DFT results

[r2SCAN+rVV10] orthorhombic Bi2AgCa3 (No. 62): heat of formation = -0.81 eV/atom